DFT results

compound & symmetry & system & theory & result \\
\hline
AuRbS & - & thin film exposing the (100) face, roughly 10 Å in thickness, outermost Au sites occupied by Tl & PBEsol & average nearest-neighbor distance 2.838 Å; vertical distance between the top and bottom atoms 8.293 Å; first-neighbor distance from a substitutional site to the film's host atoms 2.770 Å \\
GaTa$_{2}$Sc$_{2}$As(110) surface & F222, no. 22 & 9.1 Å thick film & PBE & average nearest-neighbor distance 2.744 Å; slab thickness between the outermost nuclei 8.046 Å; shortest interatomic distance 2.691 Å \\
SnGeSSe$_{3}$ & Pm, no. 6 & 2D form, 1L nanosheet & r²SCAN+D3(BJ) & average nearest-neighbor distance 2.541 Å; vertical distance between the top and bottom atoms 3.136 Å; lattice parameter a 3.666 Å; lattice parameter b 6.354 Å \\
Zr$_{3}$SeS$_{5}$ & - & 2D form & PBEsol & average nearest-neighbor distance 2.562 Å; vertical distance between the top and bottom atoms 3.071 Å; lattice parameter a 6.321 Å; mean interatomic distance between selenium and its 3 nearest neighbouring atoms 2.685 Å; mean interatomic distance between sulfur and its 3 nearest neighbouring atoms 2.548 Å \\
ordered WGe$_{0.5}$Si$_{1.5}$(010) surface & Amm2, no. 38 & 9.2 Å thick film & PBE & average nearest-neighbor distance 2.541 Å; slab thickness between the outermost nuclei 7.523 Å; shortest interatomic distance 2.494 Å \\
ordered In$_{0.5}$Ga$_{0.5}$N(11$\bar{2}$0) surface & R$\bar{3}$m, no. 166 & 6.3 Å thick film & PBEsol & average nearest-neighbor distance 2.011 Å; slab thickness between the outermost nuclei 5.039 Å; shortest interatomic distance 1.926 Å \\
Zr4AgCu & C2/m & (100) surface, 17.1 Å film & PBEsol & average nearest-neighbor distance 2.844 Å; slab thickness between the outermost nuclei 14.91 Å; shortest interatomic distance 2.753 Å \\
MoW$_{2}$S$_{3}$Se$_{3}$ & Cm, no. 8 & 2D form, 2 ML & PBE+D3(BJ) & average nearest-neighbor distance 2.445 Å; vertical distance between the top and bottom atoms 9.697 Å; mean spacing of neighbouring layers 6.260 Å \\
ZrTiN2 & P4/mmm & (110) surface, 6.6 Å film & PBEsol & average nearest-neighbor distance 2.133 Å; slab thickness between the outermost nuclei 4.579 Å; shortest interatomic distance 1.993 Å \\
K$_{2}$TiF$_{6}$ (potassium hexafluorotitanate(IV)) & P$\bar{3}$m1, no. 164 & (10$\bar{1}$0) facet, 14.8 Å thick film & r2SCAN & average nearest-neighbor distance 2.065 Å; slab thickness between the outermost nuclei 12.98 Å; shortest interatomic distance 1.851 Å \\
Ir2Ni & P-3m1 & (0001) surface, 12.8 Å film & PBE & average nearest-neighbor distance 2.577 Å; slab thickness between the outermost nuclei 10.48 Å; shortest interatomic distance 2.563 Å \\
CoPtO$_{2}$(11$\bar{2}$0) surface & R$\bar{3}$m, no. 166 & 8.4 Å thick film & PBEsol & average nearest-neighbor distance 1.891 Å; slab thickness between the outermost nuclei 7.008 Å; shortest interatomic distance 1.825 Å \\
WTaS$_{2}$Te$_{2}$ & Cm, no. 8 & 2D form, 1L nanosheet & r²SCAN+D3(BJ) & average nearest-neighbor distance 2.530 Å; vertical distance between the top and bottom atoms 3.367 Å; lattice parameter a 3.442 Å; lattice parameter b 5.974 Å \\
CdI2-type iron(II) chloride & - & 2D form, 3 ML & rev-vdW-DF2 & average nearest-neighbor distance 2.450 Å; vertical distance between the top and bottom atoms 14.57 Å; mean spacing of neighbouring layers 5.874 Å \\
FeNi(11$\bar{2}$0) surface & R$\bar{3}$m, no. 166 & 5.0 Å thick film & PBE & average nearest-neighbor distance 2.431 Å; slab thickness between the outermost nuclei 3.711 Å; shortest interatomic distance 2.405 Å \\
LiGaSe2 & I-42d & (110) surface, 4.2 Å film & r2SCAN & average nearest-neighbor distance 2.468 Å; slab thickness between the outermost nuclei 2.427 Å; shortest interatomic distance 2.431 Å \\
hexagonal caesium cadmium bromide(10$\bar{1}$0) surface & - & 19.8 Å thick film & r2SCAN & average nearest-neighbor distance 2.987 Å; slab thickness between the outermost nuclei 17.91 Å; shortest interatomic distance 2.763 Å \\
4H-tin(IV) sulfide & P6$_{3}$mc, no. 186 & 2D form, 3 ML & PBE+D3(BJ) & average nearest-neighbor distance 2.583 Å; vertical distance between the top and bottom atoms 14.66 Å; mean spacing of neighbouring layers 5.846 Å \\
MgCdZnO3 & P3m1 & (11-20) surface, 6.2 Å film & PBEsol & average nearest-neighbor distance 1.966 Å; slab thickness between the outermost nuclei 5.055 Å; shortest interatomic distance 1.891 Å \\
RuMoP(10$\bar{1}$0) surface & P$\bar{6}$2m, no. 189 & 21.0 Å thick film & PBE & average nearest-neighbor distance 2.354 Å; slab thickness between the outermost nuclei 19.51 Å; shortest interatomic distance 2.245 Å \\
NbTi$_{5}$(010) surface & Cm, no. 8 & 4.3 Å thick film & PBE & average nearest-neighbor distance 2.672 Å; slab thickness between the outermost nuclei 2.741 Å; shortest interatomic distance 2.430 Å \\
SnGe$_{2}$N$_{4}$(010) surface & P2$_{1}$/m, no. 11 & 4.8 Å thick film & r2SCAN & average nearest-neighbor distance 1.829 Å; slab thickness between the outermost nuclei 3.916 Å; shortest interatomic distance 1.726 Å \\
NbCo3 & P63/mmc & (0001) surface, 6.2 Å film & PBE & average nearest-neighbor distance 2.495 Å; slab thickness between the outermost nuclei 4.065 Å; shortest interatomic distance 2.452 Å \\
SnGe$_{2}$SeTe$_{2}$(11$\bar{2}$0) surface & P3m1, no. 156 & 4.2 Å thick film & r2SCAN & average nearest-neighbor distance 2.703 Å; slab thickness between the outermost nuclei 1.985 Å; shortest interatomic distance 2.603 Å \\